Q: What does SevenNet-l3i5 (machine-learned potential) give for a neutral Al-on-Sc antisite defect (next to 4 Ag and 4 Al) in Sc<sub>4</sub>AgAl<sub>3</sub> [#47] (relative to the pure elements, supercell of 32 atoms)?
A: The defect formation enthalpy ΔH<sub>f</sub> is 0.42 eV.

Q: What does HSE06 give for a neutral vacancy on the In sublattice (site 5 of 6) in In<sub>3</sub>PAs<sub>2</sub> [#8] (relative to the pure elements, supercell of 36 atoms) (remark: doubtful: it includes the strain energy of another functional's geometry)?
A: The defect formation enthalpy ΔH<sub>f</sub> is 4.55 eV.

Task: estimate the HSE06 result for a neutral vacancy on the C sublattice in RbCuC<sub>2</sub> [#131] (relative to the pure elements, supercell of 32 atoms) (remark: doubtful: it includes the strain energy of another functional's geometry).
Answer: defect formation enthalpy ΔH<sub>f</sub> 3.60 eV

Q: What does r²SCAN+rVV10+SOC give for a neutral vacancy on the Ag sublattice (12-fold site) in ScAg<sub>8</sub>Zn<sub>4</sub> [#12] (relative to the pure elements, supercell of 26 atoms) (remark: doubtful: it includes the strain energy of another functional's geometry)?
A: The defect formation enthalpy ΔH<sub>f</sub> is 0.97 eV.

Q: What does HSE06 give for a neutral Cu-on-Co antisite in CuCo3Ni2S8 [R3m] (28-atom cell, from the pure elements) (remark: doubtful: it includes the strain energy of another functional's geometry)?
A: The defect formation enthalpy ΔH<sub>f</sub> is 1.99 eV.

Task: estimate the PBEsol result for a neutral Pt-on-Pd antisite defect in PtPdAl [#62] (relative to the pure elements, supercell of 24 atoms).
Answer: defect formation enthalpy ΔH<sub>f</sub> 0.00 eV

Task: estimate the HSE06 result for a neutral H interstitial in Sr<sub>2</sub>MgIr<sub>4</sub>Ge<sub>3</sub> [#115] (relative to the pure elements, supercell of 30 atoms) (remark: doubtful: it includes the strain energy of another functional's geometry).
Answer: defect formation enthalpy ΔH<sub>f</sub> -0.04 eV

Task: estimate the MACE-MPA-0 (machine-learned potential) result for a neutral Cu vacancy (site 2 of 5) in SrMgCu10 [Pmmm] (24-atom cell, from the pure elements).
Answer: defect formation enthalpy ΔH<sub>f</sub> 0.97 eV

Q: What does r2SCAN give for a neutral vacancy on the Cu sublattice (next to 8 Al, 5 Cu and 1 Ni) in Ir<sub>2</sub>Ni<sub>3</sub>Cu<sub>3</sub>Al<sub>8</sub> [#99] (relative to the pure elements, supercell of 32 atoms)?
A: The defect formation enthalpy ΔH<sub>f</sub> is 0.61 eV.

Q: What does SCAN+rVV10 give for a neutral N interstitial in Ta<sub>3</sub>VN<sub>4</sub> [#187] (relative to the pure elements, supercell of 32 atoms) (remark: doubtful: it includes the strain energy of another functional's geometry)?
A: The defect formation enthalpy ΔH<sub>f</sub> is 4.09 eV.

Task: estimate the MS1 result for a neutral vacancy on the N sublattice (site 5 of 6) in Ga<sub>2</sub>B<sub>5</sub>N<sub>6</sub>As [#8] (relative to the pure elements, supercell of 42 atoms) (remark: doubtful: it includes the strain energy of another functional's geometry).
Answer: defect formation enthalpy ΔH<sub>f</sub> 2.84 eV

Q: What does r²SCAN+D3(BJ)-ATM give for a neutral As-on-N antisite defect (next to 1 Al and 3 Ga) in ordered Ga<sub>1.5</sub>Al<sub>0.5</sub>NAs [#6] (relative to the pure elements, supercell of 32 atoms) (remark: doubtful: it includes the strain energy of another functional's geometry)?
A: The defect formation enthalpy ΔH<sub>f</sub> is -0.51 eV.